Computed values

When the reaction O-H* + O-HfBr3* → (O)2HfBr2* + HBr (later ligand exchange; following O-H* + HfBr4 → O-HfBr3* + HBr; the grafted Hf is bonded to one O and one OH of the surface) on amorphous SiO2 with 4.1 OH per nm² (1.45 nm² cell) is calculated with transition-state theory on rev-vdW-DF2//r²SCAN+rVV10 (remark: r2SCAN+rVV10 missed its lab check on barriers; one patch of a glass that a learned potential made; the products lie above the transition state), the log10 k (k in s⁻¹) at 100 °C is 7.1, the log10 k (k in s⁻¹) at 200 °C is 8.4, the log10 k (k in s⁻¹) at 300 °C is 9.2 and the log10 k (k in s⁻¹) at 400 °C is 9.8. When a free-standing HfO2 slab (parent phase: tetragonal P42/nmc, orientation: (101), cation layers: 5) (reference cell for hkl: 3.6 × 3.6 × 5.2 Å, adsorbate loading per face: 1 H2O per 45 Å²) is calculated with PBEsol on r²SCAN+rVV10 geometries (remark: the same calculation in r2SCAN+rVV10 missed its lab check), the surface energy per unit area (mean of both faces, relative to the crystal and free H2O at 0 K) is 0.62 J/m² and the ΔE_ads per H2O vs. the bare slab (exothermic if negative) is -1.725 eV. We ran HSE06-D3//r²SCAN+rVV10 on AlMe2Cl adsorbed on GaN(0001), with three F for every four top Ga atoms (coverage 0.95 × 10¹⁴ cm⁻², molecular state) (remark: not checked against measurements; the slab has an unscreened polarization field; at best metastable, as a reacted form is lower in r2SCAN+rVV10; a bond of the surface opens) and found that its Ead with ½ E([AlMe2Cl]2) as the gas-phase reference is -2.74 eV. We ran r²SCAN + harmonic transition-state theory on near-interfacial nitrogen vacancy in the Si3N4/Si(001) system (2.1 Å into the amorphous Si3N4 from interface 1, total charge +2, reaction: H in the N vacancy → the vacancy + H on a nearby anion) (remark: one path at one site in one model; only H's modes are counted; no tunnelling; not checked against measurements) and found that its deuterium kinetic isotope effect (kH/kD) on the forward rate constant at 125 °C is 2.3 and its deuterium kinetic isotope effect (kH/kD) on the forward rate constant at 400 °C is 1.8. We ran r²SCAN+rVV10//rev-vdW-DF2 on the reaction AlH2Br* → AlH2* + Br* on Al-terminated Al3Ti(110) (remark: this method puts whole depositions too far uphill) and found that its energy of reaction with all species adsorbed separately is 0.30 eV. When the gas-phase dissociation PhEt → C8H9 (SMILES C[CH]c1ccccc1) + H (parent molecule: ethylbenzene) is calculated with CCSD(T)//ωB97X-D3(BJ) (remark: not checked against measurements), the bond strength (BDE, 0 K) is 3.74 eV. We ran r²SCAN-D4/SMD//B3LYP-D4 on the aqueous oxidation of the Si-H bond of Si(SiH3)3-H (a cluster model of silicon) by H2O2 with NH3 (3 additional explicit water molecules, 1 M preassociated etchant, stepwise oxidation) (remark: this method missed its lab check) and found that its ΔG‡(25 °C, largest rise from reactants or any earlier minimum) is 76.9 kJ mol⁻¹ and its log10 of the per-bond transition state theory rate in s⁻¹ at 25 °C with 1 M preformed etchant complex is -0.7. We ran r²SCAN on r²SCAN+rVV10 geometries on a surface Ru atom (bonded to H, 6 Al and 4 Ru, and to C of the adsorbate; 0.1 Å above the adsorbate-free surface's top heavy atom) beside reacted HCOOH (split into CHO2 (on Al and Ru) and H (on Ru)) on pristine RuAl (110) facet (θ = 1.00 nm⁻²) (remark: other products may be lower) and found that its Ru Bader charge (ground state) is -1.20 e and its Bader charge on core-ionised Ru, counting the hole's positive charge is -1.19 e. We ran optB88-vdW on rev-vdW-DF2 geometries on an ordered monolayer of the phosphonic acid C11H25O3P (R-PO(OH)2 → RPO3H* + ½ H2, R = undecyl) on Mo(110) (clean surface) (grafting density 3.58 molecules/nm², 1 per simulation cell) (remark: not checked against measurements) and found that its reaction energy per molecule relative to the uncoated surface and gas-phase molecules (negative = favorable) is -3.87 eV. We ran ωB97M-V//PBE0-D3(BJ) on the gas-phase reaction Ru(EtCp)2 + H2 → Ru(EtCp)H + EtCpH (remark: not checked against measurements) and found that its ΔH(298 K) of reaction is 356.0 kJ mol⁻¹, its free energy change ΔG for the reaction at 298 K, 1 bar is 325 kJ mol⁻¹, its free energy change ΔG for the reaction at 500 K, 1 bar is 304 kJ mol⁻¹ and its free energy change ΔG for the reaction at 700 K, 1 bar is 284 kJ mol⁻¹. When a C atom (in C9H24HfN3; bonded to 3 H and C; one of 3 alike) of the adsorbed product of the step N-H* + Hf(NEtMe)4 → N-Hf(NEtMe)3* + HNEtMe on NH2/H-terminated Si(100)-(2×1) (one of each per dimer, all NH2 on the same side of the dimer row) (θ = 0.85 nm⁻²) is calculated with HSE06 ΔSCF on r²SCAN+rVV10 geometries (remark: its lab check passed, but had no case like this; the product may have lower forms), the C 1s core-electron binding energy (CEBE) from the adsorbate-free substrate's vacuum level on a scale anchored to one measured line is 289.13 eV. We ran r²SCAN on r²SCAN+rVV10 geometries on the reaction Si-CH3 + CH3OH → Si-OCH3 + CH4 of one molecule with one Si-CH3 bond in non-crystalline SiCN hydrogenated to 39 at.% H (cell formula Si36N22C28H54) (1.87 Å bond selected for a low-energy activated complex, first shell of 2 N and 2 C for the attacked Si, 3 H and 1 Si for the leaving C, Si–C–neighbor angles 109°, 110°, 114°) (remark: the same calculation in r2SCAN+rVV10 missed its lab check on reaction energies; the glass is a bond-switching model) and found that its final-state energy relative to the free reactant molecule and pristine glass (by-product in the gas phase, negative if exoergic) is -1.47 eV. When a Cu dopant on a Ti site in anatase titania (charge 0, spin 3/2, about C2v symmetry, nucleus: Ti with 6 O at 1.81 to 2.10 Å, 3.15 Å from the atom with the most spin, mean of 2 alike) is calculated with PBEsol on HSE06 geometries (remark: not checked against measurements; a lower, rearranged state exists), the ⁴⁷Ti quadrupolar coupling constant is 15.6 MHz. When a Ge dopant on a Si site in 4H-carborundum (4H structure, charge state 0, at the silicon site coordinated by 4 carbon atoms at 1.89 to 1.90 Å) is calculated with r2SCAN (remark: such values missed their lab check), the initial-state chemical shift of the C 1s binding energy with respect to the defect-free host, averaged over 4 atoms located 2.0 Å from the center of the defect is 0.13 eV. We ran LDA on 4-layer WS2 with AbA BcB AbA BcB stacking (site letters run upward, cations lowercase and anions uppercase, doped between two symmetric gate electrodes, Fermi statistics at 300 K, nuclei fixed) (remark: not checked against measurements; rough if the carriers fill a light pocket) and found that its Fermi-level offset EF − Ev at a p-type sheet carrier concentration of 3×10¹³ cm⁻² is -105 meV, its Fermi-level offset EF − Ev at a p-type sheet carrier concentration of 1×10¹³ cm⁻² is -27 meV, its Fermi-level offset EF − Ev at a p-type sheet carrier concentration of 0.3×10¹³ cm⁻² is 17 meV, its EF − EC at n = 0.3×10¹³ cm⁻² is -71 meV, its EF − EC at n = 1×10¹³ cm⁻² is -37 meV and its EF − EC at n = 3×10¹³ cm⁻² is -3 meV. When polar orthorhombic (Pca21) HfO2 with Ti on 6.25% of the cation sites ((001) layer strained biaxially by -2%, random alloy modelled by a single Hf30Ti2O64 SQS, no domain walls, long axis as 1 and polarization direction as 3, fluorite taken as the nonpolar reference) is calculated with r2SCAN (remark: not checked against measurements), the elastic constant C44 is 99 GPa, the elastic constant C55 is 103 GPa and the elastic constant C66 is 154 GPa. When O-site vacancy in the amorphous phase of InGaZnO4 (S7 (168-atom structural model)) is calculated with r2SCAN (remark: a learned potential made the glass; not checked against measurements; the RPA puts such levels lower in energy), the (+2/0) charge transition level below the conduction band minimum, between the most stable site of each charge state is -0.47 eV. When an N atom (bonded to 4 Ga at 1.94 to 1.95 Å; 1.0 Å into the GaN from the interface at the N face (000-1) of GaN) in a stack of coherent epitaxial film of Al0.5Ga0.5N on the (0001) surface of GaN is calculated with r²SCAN ΔSCF on HSE06 geometries (remark: atoms' shifts narrowly missed their lab check; one small model of the interface; the alloy is an ordered stand-in), the N 1s binding energy shift relative to the average inside the GaN layer is -0.09 eV. When the reaction SiH2(NEt2)2 → SiH(NEt2)2* + H* (SiH2(NEt2)2 = bis(diethylamino)silane) at a full inhibitor layer of (dimethylamino)trimethylsilane (bound by SiMe3(NMe2) → SiC5H14N* + ½ H2; 2.0 per nm²), less one molecule per cell, on bare (110) face of tungsten (1.48 nm² slab cell, gas phase at 10 Pa) is calculated with transition-state theory on r²SCAN+rVV10 (remark: not checked against measurements; assumes that the H is carried off; with estimated vibrations), the log10 of the net rate per site in s⁻¹ at 150 °C, ignoring competing reactions is 4.3, the log10 of the net rate per site in s⁻¹ at 250 °C, ignoring competing reactions is 4.2 and the log10 of the net rate per site in s⁻¹ at 350 °C, ignoring competing reactions is 4.2. We ran DD-PBE0 on HSE06 geometries on a Sn vacancy defect in rutile stannic oxide (charge -2, spin 1, about Ci symmetry, nucleus: Sn with 6 O at 1.97 to 2.11 Å, 3.41 Å from the atom with the most spin, mean of 2 alike) (remark: this charge is never the stable one; the isotropic part lacks core polarization) and found that its ¹¹⁹Sn isotropic hyperfine parameter is 7.96 MHz and its ¹¹⁹Sn dipolar hyperfine coupling T (A∥ = a_iso + 2T) is -0.58 MHz. When an O vacancy with added F near the interface of amorphous SiO2 on amorphous InGaZnO4 (model 2) (1.7 Å into the amorphous SiO2 from interface 1) is calculated with HSE06 (remark: one site in one model; a nearby site is lower; a lower state of another sort isn't counted; includes a wider rearrangement of the stack; not checked against measurements), the binding energy of F relative to a free F atom (positive if bound), charge state +1 before and after binding is 6.55 eV. When the reaction Hf(OiPr)4 → Hf(OiPr)3* + OiPr* (Hf(OiPr)4 = tetraisopropoxohafnium) on bare (111) face of copper (1.48 nm² slab cell, gas phase at 10 Pa) is calculated with transition-state theory on r²SCAN+rVV10 (remark: this method missed its lab check on sticking probabilities; the product can fall back, so it assumes a further step that takes 1 s), the log10 of the net rate per site in s⁻¹ at 150 °C, ignoring competing reactions is -2.6, the log10 of the net rate per site in s⁻¹ at 250 °C, ignoring competing reactions is -2.1, the log10 of the net rate per site in s⁻¹ at 350 °C, ignoring competing reactions is -1.9 and the log10 of the net rate per site in s⁻¹ at 450 °C, ignoring competing reactions is -3.5. When a Zn atom (bonded to 4 O at 1.93 to 2.34 Å) in amorphous indium zinc oxide with an atomic In:Zn ratio of 1:3 (quenched, defect-free, sample ID 2) is calculated with r2SCAN (remark: such values missed their lab check; a learned potential made the glass), the ⁶⁷Zn quadrupole coupling constant (C_Q) is 44.8 MHz and the asymmetry parameter η of the electric field gradient tensor is 0.37. When a free-standing (110) film of 8 cation layers cut from polar orthorhombic (Pca21) ZrO2 (polar axis c, 2×1 cell, bare) is calculated with r²SCAN+rVV10 (remark: not checked against measurements), the surface stress along the 10.17 Å cell edge (tensile positive) is -2.32 N/m, the surface stress component perpendicular to the 10.17 Å axis (positive in tension) is 0.76 N/m and the magnitude of the shear component of the surface stress along the 10.17 Å axis is 0.02 N/m. We ran DD-PBE0 on r²SCAN geometries on interstitial K in amorphous SiBCN containing 8% H (q = +1, mean over supercells) (remark: not checked against measurements; the glass is a bond-switching model; the guest binds to a flaw of the glass in some cells) and found that its energy barrier to migrate 10 Å from the most stable site is 1.44 eV. We ran LDA on CdSnO3 crystallized in a perovskite lattice (Pnma phase, no external stress, a ≤ b ≤ c in pseudocubic notation) (remark: the same calculation in PBEsol on the r2SCAN+rVV10 structure missed its lab check) and found that its optical relative permittivity parallel to a is 5.13, its clamped-ion permittivity along the b axis is 5.13 and its cc component of the high-frequency dielectric tensor ε∞ is 5.09. When an O atom (bonded to 4 Zn; 3.24 Å from the defect) at an O vacancy holding two H (charge 0; as two H on metals; the missing O was bonded to 2 Ga and 1 Zn; nearest metals Ga at 1.8 Å, Zn at 1.9 Å, Ga at 2.2 Å, Zn at 3.2 Å and Ga at 3.2 Å) in amorphous gallium zinc oxide with an atomic Ga:Zn ratio of 1:1 is calculated with LAK on r²SCAN geometries (remark: such values missed their lab check; a learned potential made the glass), the C_Q (e²qQ/h) of ¹⁷O is 2.86 MHz. We ran r2SCAN on magnesia in No. 225 (under (001)[110] shear, all other stress components relaxed) and found that its true shear stress τ at γ = 21% is 25.1 GPa, its true shear stress τ at γ = 24.5% is 25.6 GPa, its true shear stress τ at γ = 26.2% is 25.3 GPa and its true shear stress τ at γ = 28% is 24.5 GPa. We ran RPBE on rescaled r²SCAN geometries on a suspended (100)-oriented film, 1.05 nm in thickness, of AlIr in No. 221 (7-layer slab, Al-terminated on both sides) (remark: this method missed its lab check on elements' work functions) and found that its work function Φ is 4.12 eV. When CuPt7 in No. 225 is calculated with RPBE (remark: not checked against measurements), the Drude plasma frequency squared, (ħω_p,D)² is 48.3 eV². When the gas-phase dissociative ionization e⁻ + BH2Et → BHEt + H⁺ + 2 e⁻ is calculated with ωB97M-V//ωB97X-D3(BJ) (remark: not checked against measurements), the thermochemical threshold at 0 K is 17.92 eV. When rhodium aluminide in No. 221 is calculated with PBEsol on rescaled r²SCAN geometries (remark: not checked against measurements), the area-normalised bulk conductance in the ballistic limit ([1-21] direction, 300 K) is 0.437 ×10¹⁵ S/m².